Compound, Space group, Method, Incompressibility [GPa]
triclinic Rh5Ga3O12, P1, r2SCAN meta-GGA, 248